1. BaNiSi₂ (Pmmn): r²SCAN elastic constant (C11) 163 GPa, elastic constant (C12) 64.9 GPa, elastic constant (C13) 19.7 GPa, elastic constant (C22) 129 GPa, elastic constant (C23) 33.0 GPa, elastic constant (C33) 120 GPa
2. FeNi12Sn3 (P4/mmm): r²SCAN elastic constant (C11) 279 GPa, elastic constant (C12) 147 GPa, elastic constant (C13) 148 GPa, elastic constant (C33) 271 GPa, elastic constant (C44) 114 GPa, elastic constant (C66) 114 GPa